{"formula": "ordered V2Se0.25S0.75", "sg": "I4mm, No. 107", "xc": "DFT-r2SCAN", "remark": "doubtful: it includes the strain energy of another functional's geometry", "energy relative to the composition-weighted average of V2S and V2Se in their P4/nmm forms [meV atom⁻¹]": -0.632}